Simulation summary

r2SCAN run on silicon dibromide dichloride (space group C2/c, monoclinic) finished: high-frequency dielectric constant ε∞ (r2SCAN) = 2.72
r2SCAN run on MgSnN2 (space group Pna21) finished: high-frequency dielectric constant ε∞ (r2SCAN) = 5.51
r2SCAN run on Ag2 Cd4 O14 Sr9 (space group C2/m, monoclinic) finished: high-frequency dielectric constant ε∞ (r2SCAN) = 4.12
r2SCAN run on YScO3 (space group Pnma) finished: high-frequency dielectric constant ε∞ (r2SCAN) = 4.35
r2SCAN run on PdSeI2 (space group P-1) finished: high-frequency dielectric constant ε∞ (r2SCAN) = 15.67
r2SCAN run on Ca4 Mg1 O5 (space group C2/m, monoclinic) finished: high-frequency dielectric constant ε∞ (r2SCAN) = 3.48
r2SCAN run on chalcopyrite-type LiPN2 finished: high-frequency dielectric constant ε∞ (r2SCAN) = 3.99
r2SCAN run on Ag2 Cd1 Se3 Si1 Te1 (space group Cm, monoclinic) finished: high-frequency dielectric constant ε∞ (r2SCAN) = 7.74